Q: What does r2SCAN+rVV10 give for CdZn2Te2S (Cmc21)?
A: The total magnetic moment per atom is 0.00 μ_B/atom.

Q: What does r2SCAN give for LiSmCu2P2 (P-3m1) (remark: 4f moments left out)?
A: The total magnetic moment per atom is 0.00 μ_B/atom.

Q: What does r2SCAN give for Nb3Si (I-4)?
A: The total magnetic moment per atom is 0.00 μ_B/atom.

Q: What does r2SCAN give for trigonal Li2ZrF6?
A: The total magnetic moment per atom is 0.00 μ_B/atom.

Q: What does r2SCAN give for Mn2Ge (P63/mmc)?
A: The total magnetic moment per atom is 0.00 μ_B/atom.

Q: What does r2SCAN+rVV10 give for SmTaB4 (P6/mmm) (remark: 4f moments left out)?
A: The total magnetic moment per atom is 0.00 μ_B/atom.

Q: What does r2SCAN give for Be2SeS (P-4m2)?
A: The total magnetic moment per atom is 0.00 μ_B/atom.

Q: What does r2SCAN give for rhombohedral BaTiO3 (R3m)?
A: The total magnetic moment per atom is 0.00 μ_B/atom.

Task: estimate the r2SCAN+rVV10 result for Gd2AsI2 (P-3m1) (remark: the magnetic order is undecided).
Answer: total magnetic moment per atom 0.00 μ_B/atom

Q: What does HSE06 give for Pr3BiO6 (R-3) (remark: 4f moments left out)?
A: The total magnetic moment per atom is 0.00 μ_B/atom.

Q: What does r2SCAN+U give for Ba2Cr2Ti4O13 (C2/m)?
A: The total magnetic moment per atom is 0.00 μ_B/atom.

Task: estimate the r2SCAN result for K2Pd3Se4 (Fddd).
Answer: total magnetic moment per atom 0.00 μ_B/atom